When the P_O defect in baddeleyite-type HfO2 (3-fold O site, q = +5, relaxed to an off-site P_i–V_O-like geometry) is calculated with PBEsol, the on-site force constant of P along the softest direction is 32.9 eV/Å², the on-site force constant of P along the intermediate principal axis is 36.0 eV/Å² and the on-site IFC of P (stiffest axis) is 45.4 eV/Å².

We ran RPBE + harmonic transition-state theory on rescaled rev-vdW-DF2 geometries and vibrations on inward hopping of B atoms at the stepped (321) facet of Mo (1.8 × 10¹⁴ B atoms/cm², migration from the most favorable site no deeper than 2.15 Å to the most favorable one 2.15–4.3 Å deep) (remark: not checked against measurements) and found that its log₁₀ rate constant (s⁻¹) at 200 °C is -6.5, its log₁₀ rate constant (s⁻¹) at 300 °C is -3.0 and its log₁₀ rate constant (s⁻¹) at 400 °C is -0.6.

We ran PBEsol on Sc/F co-substituted anatase TiO2 with 1 Sc on the Ti sublattice and 1 F on the O sublattice per 16 f.u. (lowest-energy configuration found, zero stress, space group Pmm2, ideal anatase axes a ≤ b) (remark: not checked against measurements; includes local shifts around the defects) and found that its mean polar off-centring of titanium along the a axis is 0.000 Å, its average polar shift of Ti in the b direction is 0.000 Å, its mean polar off-centring of titanium along the c axis is 0.013 Å and its polarization P from ionic displacements and formal charges is 1.7 μC/cm².

We ran scalar-relativistic PBE0 on an isolated neutral C–Sr atom pair (lowest-energy electronic solution found, head-on encounter, energy as ECM) (remark: not checked against measurements) and found that its closest-approach distance at 1 eV is 1.638 Å, its closest-approach distance at 3 eV is 1.495 Å, its closest-approach distance at 10 eV is 1.276 Å, its closest-approach distance at 30 eV is 1.059 Å, its closest-approach distance at 100 eV is 0.824 Å and its closest-approach distance at 300 eV is 0.601 Å.